Calculations on half-Heusler ZrPtSn with r2SCAN meta-GGA yield an electronic dielectric permittivity εel (r2SCAN meta-GGA) of 15.48.
With HSE06 with spin-orbit coupling, we obtain for Bi4GeTe6S in P-3m1 a CBM spin splitting (HSE06) of 0.000 meV, a HSE06+SOC band gap of 0.08 eV, a VBM spin splitting (HSE06) of 0.000 meV, a Rashba spin-orbit coupling parameter at the bottom of the conduction band in HSE06 of 0.00 eV Å, a Rashba spin-orbit coupling parameter at the top of the valence band in HSE06 of 0.00 eV Å and a difference between the minimum direct gap and the fundamental gap (HSE06+SOC) of 0.02 eV.
With a learned potential, on a structure that the potential relaxed and DFT didn't, we obtain for the magnesium nickel hydride MgNiH3 in Pm-3m a mean atomic volume of the structure optimised with a machine-learned potential and not with DFT of 7.25 Å^3/atom, an energy of formation ΔEf from a machine-learned interatomic potential at the geometry optimized with that potential rather than DFT of -0.147 eV atom⁻¹ and a MLP-predicted formation energy with respect to competing phases for a structure relaxed by the MLP only, without DFT of 58 meV atom⁻¹.
Calculations on Pb3Ti3O6(BO3)2 in P31m with HSE06, on the structure from r2SCAN yield an optical dielectric constant ε∞ calculated with HSE06 of 4.66.
Calculations on BaPdPtZn2 intermetallic in I4mm with DFT (PBEsol) yield an ωln of 9.0 meV and a λ⟨ω²⟩ of 42 meV².
Calculations on Lu2NiPd intermetallic in Fm-3m with r2SCAN meta-GGA yield a magnetization M of 0.00 μB/atom.
With r2SCAN meta-GGA, we obtain for WTc2Sn in Fm-3m a magnetization M of 0.00 μB/atom.
With DD-r2SCANH with spin-orbit coupling, we obtain for LiSr2(BO3)F2 in P-421m a computed E_gap of 7.85 eV.